With DFT-r2SCAN, we obtain for YZrAl2 in No. 47 a partial DOS of Y 4d states at EF per eV and Y atom of 0.72, a partial DOS of Zr 4d states at EF per eV and Zr atom of 1.00 and a partial DOS of Al 3p states at EF per eV and Al atom of 0.24.